First-principles data

interstitial H near the interface of SiO₂ on Si₀.₇₅Ge₀.₂₅(001) strained to Si, 1.0 Å into the Si0.75Ge0.25 from interface 2, bonded to 1 O at charge +1, bonded to 1 Si at charge -1, Fermi level at the VBM of Si0.75Ge0.25, against H2 molecules / HISS (remark: one site in one model; probably a metastable form; not checked against measurements) / ΔH_f (q = 0) 1.60 eV
anion fragmentation (AlH₂(NiPr₂)⁻ → AlH₂ + NiPr₂⁻, gas phase) / ωB97M-V//ωB97X-D3(BJ) (remark: not checked against measurements; the ion is at best metastable) / ΔE_diss(0 K) 3.18 eV
clean (111) surface of copper, reaction [C4H9S]* + Ta(NMe2)5 → NMe2* + [C4H9S]Ta(NMe2)4 (Ta(NMe2)5 = pentakis(dimethylamido)tantalum) at a full inhibitor layer of butanethiol (bound by BuSH → C4H9S* + ½ H2; 6.1 per nm²), 1.48 nm² surface unit cell, gas-phase pressure of 10 Pa / transition-state theory on r2SCAN+rVV10 (remark: not checked against measurements; a surface atom is drawn up, over an unknown barrier; an inhibitor lifts off the surface, over an unknown barrier; from a constrained structure, not a true saddle; includes a rearrangement of the surface; the top may be a constrained point on the way into the layer; with estimated vibrations) / Arrhenius activation energy of the reaction from the adsorbed state at 250 °C 3.34 eV / log10(A / s⁻¹) for the reaction from the adsorbed state at 250 °C 14.1 / log10 k_fwd (k_fwd in s⁻¹, adsorbed reactant) at 250 °C -18.0 / log10 of the reaction probability per surface collision at 250 °C -33.9
NF₃ on Ge(100)-(2×1) with each dimer atom capped by a single H, coverage 0.78 per nm², reacted: split into NF2 (on Ge) and F (on Ge), 1 F-N bond opened / r2SCAN+rVV10 (remark: not checked against measurements; other products may be lower) / reactive chemisorption energy, gas-phase reference (negative = exothermic) -2.13 eV
beta-silicon nitride (#176), Rh substitutional on Si (RhSi), spin magnetic moments of 3 and 2 μB in charge states -2 and -3, respectively, metastable in charge state -3 / r²SCAN (remark: one charge is never the lowest (negative U); this method missed its lab check) / transition level ε(-3/-2) measured from the VBM 4.20 eV / transition level ε(-3/-2) measured down from the CBM 0.79 eV
polar orthorhombic (Pca21) HfO2 with Mg on 3.12% of the cation sites and compensating vacancies on 1.56% of the O sites, (001) film at -1% biaxial strain, one quasi-random Hf31MgO63 cell, lowest unconstrained path found for polarization reversal in 32 formula units / r2SCAN+rVV10 (remark: not checked against measurements; the path passes a structure below both polar states) / transition-state energy for polarization switching, relative to the initial polar state 32.3 meV per formula unit
near-interfacial H_i defect in an a-HfO₂/a-InGaZnO₄ stack, on the a-HfO₂ side, 0.5 Å from interface 1, bonds: 1 O at charge +1, 1 In and 1 Zn at charge -1 / HSE06 (remark: one site in one model; one charge is only metastable; this method missed its lab check) / thermodynamic transition level ε(+1/-1) relative to the valence band maximum of amorphous InGaZnO₄ 3.86 eV / trap depth below the conduction band of amorphous InGaZnO₄, +1/-1 transition -1.24 eV / thermodynamic transition level ε(+1/-1) relative to the valence band maximum of amorphous HfO₂ 3.58 eV / trap depth below the conduction band of amorphous HfO₂, +1/-1 transition 1.97 eV
silicon-I, Pt-As pair (PtSi–AsSi), charge 0, spin 1/2, about Cs symmetry, nucleus: Si with 4 Si at 2.35 to 2.36 Å, 5.95 Å from the atom with the most spin, mean of 2 alike / HSE06 (remark: the isotropic part lacks core polarization) / ²⁹Si A-tensor principal component of least magnitude -25.8 MHz / ²⁹Si hyperfine parameter A_2 (principal values ordered by magnitude) -26.5 MHz / largest-magnitude principal value of the ²⁹Si hyperfine tensor -39.3 MHz
anatase TiO2 with 4 Al for Ti and 2 O vacancies in 12 formula units, one quasi-random cell, stress-free, space group P1, the ideal anatase cell's axes a ≤ b, single domain at 0 K and fixed strain / r2SCAN+rVV10 with PBEsol's Born charges and ε∞ (remark: this method missed its lab check) / Tr(ε_static)/3 14.9 / static ε_r (E ∥ a) 14.8 / b-axis static k value 14.8 / c-axis static κ 15.2
CoSi₂(111) without adsorbates, its outer trilayer consisting of one Co plane between two Si planes, surface Co atom (bonded to 7 Si, and to Cl of the adsorbate; 0.5 Å below the adsorbate-free surface's top heavy atom) beside reacted HfCl4 (split into Cl3Hf (on Co and Si) and Cl (on Co and Si)), coverage = 0.91/nm2 / r2SCAN ΔSCF on r2SCAN+rVV10 geometries (remark: its lab check passed, but had no case like this; other products may be lower) / Co 2p3/2 CLS relative to the substrate component -0.27 eV / initial-state component of the Co 2p3/2 binding energy shift with respect to the substrate line -0.08 eV / final-state (screening) contribution to the Co 2p3/2 binding energy shift from the substrate line -0.19 eV
Si–Si bond cleavage in the SiGe cluster model SiH₂(OH)-Si(GeH₃)₃ by F⁻ in aqueous solution, 3 extra explicit H2O, [etchant] = 1 M, associative pathway / ωB97M-V/SMD//B3LYP-D4 (remark: this method missed its lab check) / G(reactant complex) − G(separated reactants) at 25 °C 27.8 kJ mol⁻¹ / free energy of the Si–F bond-forming transition state TS1 relative to the isolated reactants at 25 °C 38.6 kJ mol⁻¹ / ΔG of the first intermediate (adduct) vs. separated reactants at 25 °C 28.6 kJ mol⁻¹ / Gibbs energy of the 2nd intermediate with respect to the infinitely separated reactants at 25 °C (bond ruptured, new group attached to the centre) 14.3 kJ mol⁻¹ / G(TS3, H transfer) − G(isolated reactants) at 25 °C 29.5 kJ mol⁻¹ / relative Gibbs energy of the post-reaction complex (25 °C, separated reactants as zero) -51.5 kJ mol⁻¹
grain boundary self-diffusion along the (101̄2)[12̄10] symmetric tilt boundary in hcp Ti / PBEsol (remark: the same calculation in r2SCAN missed its lab check; not relaxed in its magnetic state) / diffusion activation energy along [101̄1̄], including any defect formation 1.89 eV / activation energy difference relative to bulk diffusion, along the easiest direction -0.93 eV
polar orthorhombic HfO₂ (space group 29) with a cation-site Si fraction of 6.25%, biaxially strained (0%) (111) film, one Hf₃₀Si₂O₆₄ special quasi-random supercell, monodomain state, direction 1 the long axis and direction 3 the polar axis, with P measured from fluorite / r²SCAN (remark: not checked against measurements) / stiffness matrix element C44 88 GPa / stiffness matrix element C55 34 GPa / stiffness matrix element C66 100 GPa
reaction Ti(N(CH3)2)4* → Ti(N(CH3)2)3* + N(CH3)2* on Si-terminated C49-TiSi2(021) (axes a < c < b) / RPBE//rev-vdW-DF2 (remark: the reactant is unbound in this method, so this means little) / activation energy from the adsorbed reactant 0.25 eV
formation of NiH(tmeda)Cl and AlH₂Cl from Ni(tmeda)Cl₂ and AlH₃ by gas-phase ligand exchange, tmeda: tetramethylethylenediamine / r2SCAN-D4//ωB97X-D3(BJ) (remark: not checked against measurements; a ground state's spin is unsure) / reaction enthalpy ΔH_r (298 K) 0.1 kJ mol⁻¹
the second transition state in the aqueous oxidation of the Ge-Si bond of Ge(OH)3-SiH3 (a cluster model of SiGe) by peracetic acid, 3 further explicit waters, etchant at 1 mol/L, multistep oxidation; at this point: H transfer / ωB97M-V/SMD//B3LYP-D4 / bond order (Wiberg) of the Ge–Si linkage to the departing fragment 0.82 / IAO-derived charge of the germanium center 1.24 e / intrinsic atomic orbital (IAO) charge of the departing silicon 0.61 e
gas-phase reaction CrBr2 → CrBr + Br / ωB97M(2)//PBE0-D3(BJ) / bond dissociation energy at 298 K (as an enthalpy) 319.8 kJ mol⁻¹
a Si vacancy near the interface of Si3N4 on Si(001), 3.8 Å into the Si from interface 2, at a site bonded to 4 Si / r²SCAN (remark: one site in one model; includes a wider rearrangement of the stack; not converged with the cell's size; the same calculation in HSE06 missed its lab check) / defect effective U parameter centered on charge state 0 0.67 eV
C2H6 adsorbed on N/Ti-terminated TiN(100) / rev-vdW-DF2 / length of the C–H bond in the adsorbed state 1.10 Å / length of the C–C bond in the adsorbed state 1.52 Å
Al₂O₃ (amorphous, 7.2 surface OH per nm²), C atom (bonded to 3 H and Si; C-Si 1.88 Å) of intact adsorbed SiMe2(NMe2)2, coverage = 0.90/nm2 / r2SCAN ΔSCF on r2SCAN+rVV10 geometries (remark: not checked against measurements; one small patch, and a learned potential made the glass; the surface is metastable, as it has a lower form) / change in C 1s binding energy from that of C bonded to one Si and 3 H in bis(dimethylamino)dimethylsilane vapour 0.64 eV / initial-state term of the carbon 1s core-level shift (CLS), taking carbon bonded to 3 H and Si in an isolated (CH₃)₂Si[N(CH₃)₂]₂ molecule as zero 1.36 eV / ΔE_final(C 1s) (screening part of the BE shift, vs C bonded to 3 H and Si in gas-phase SiMe2(NMe2)2) -0.72 eV
pair of neutral H and Ag atoms in vacuum, lowest-energy electronic solution found, vs. two non-interacting atoms / scalar-relativistic PBE0 (remark: not checked against measurements) / interatomic potential at 0.05 Å 8839.0 eV / interatomic potential at 0.07 Å 5520.9 eV / interatomic potential at 0.1 Å 3212.8 eV / interatomic potential at 0.125 Å 2219.0 eV / interatomic potential at 0.15 Å 1610.0 eV / interatomic potential at 0.2 Å 947.6 eV
zinc-blende GaP (F-43m), H on P's site, charge +2, H relaxed off the site, no free-carrier scattering, 1e20 defects/cm³ / PBEsol (partly with r2SCAN force constants) + T-matrix and Boltzmann transport (remark: the same calculation in r2SCAN missed its lab check on dopants that give free carriers; the defect's scattering is probably a little low; rough, as an atom is too loosely held to be harmonic) / reduction in lattice thermal conductivity at 300 K 79 % / defect-induced thermal resistivity at 300 K 39 m K/kW
Mo(110) slab with a p(2×1) array of O adatoms in threefold-coordinated hollows (½ monolayer), surface O atom (bonded to 3 Mo, and to Mo of the adsorbate; 0.1 Å above the adsorbate-free surface's top heavy atom) beside intact adsorbed MoO2Cl2, coverage = 0.89/nm2 / r2SCAN ΔSCF on r2SCAN+rVV10 geometries (remark: its lab check passed, but had no case like this; partly dissociated, with a bond stretched by over 18%) / O 1s binding energy (referenced to the Fermi level, calibrated to one measured line) 530.79 eV
XeF₂/Pt(111), clean surface, molecular adsorption, coverage 0.94 nm⁻² / rev-vdW-DF2 (remark: at best metastable, as a reacted form is lower in r2SCAN+rVV10) / shortest F(adsorbate)-Pt(surface) bond length 2.32 Å